formula; symmetry; system; method; remark; ionization energy [eV]; measured
galena (lead(II) sulfide); Fm3̄m, no. 225; (110) surface plane, d_slab = 8.5 Å; r2SCAN; -; 4.83; PbS (Fm-3m): ionisation energy 5 eV (photoemission threshold)
argutite (germania); -; (100) surface plane, d_slab = 8.8 Å; PBE; -; 8.53; -
rock-salt lead(II) selenide; Fm3̄m, no. 225; (001) surface plane, d_slab = 12.4 Å; PBE; -; 4.57; -
In2Ga2AlP5; Imm2; (010) surface, 6.0 Å film; PBEsol; -; 5.20; -
AuAlC2N4; C2/m; (010) surface, 7.9 Å film; PBE; -; 5.66; -
alpha-cristobalite silicon dioxide; P4₃2₁2, no. 96; (001) surface plane, d_slab = 8.8 Å; PBEsol; -; 8.08; SiO2 (amorphous): ionisation energy 9.4 eV
CaGaN; P4/nmm; (100) surface, 3.5 Å film; PBEsol; -; 2.94; -
Hf2ZrS6; C2/m; sheet, 1 layer; RPBE; -; 6.22; -
ordered Sb₂Se₀.₅S₂.₅; Cm, no. 8; free-standing 2D crystal, 2-layer slab; PBE0@PBE; doubtful; 5.65; -
silver hydrogen fluoride; R3̄m, no. 166; (112̄0) surface plane, d_slab = 7.4 Å; PBEsol; -; 6.03; -
lonsdaleite germanium; -; (112̄0) surface plane, 16.2-Å-thick slab passivated with hydrogen; RPBE; -; 4.10; -
Si2AsP; Cm; sheet, 1 layer; HSE06@PBE; doubtful; 6.01; -